First-principles data

crystal; symmetry; case; theory; remark; result
TaMoSi; -; (010) film, ~12 Å thick ({100} of the parent tetragonal lattice), outermost Ta replaced by Nb; vdW-DF2; -; DOS within ~0.2 eV of EF 0.863 states/eV per atom
Heusler HfNi2Al; Fm-3m; (110) surface, 6.4 Å film; r2SCAN; -; work function 4.00 eV
RaO(11-20); P63/mmc; 3.9 Å thick layer; r2SCAN; -; ionization energy 2.17 eV
Rb2LaBiSe4; P2/m; neutral Rb_La defect, 32-site supercell; r²SCAN+D3(BJ); doubtful: the moment doesn't fit the electron count, so bands are partly filled on this k-mesh; "total spin moment ms of the cell 1.689 Bohr magnetons; maximum spin magnetic moment on a single atom 0.103 Bohr magnetons"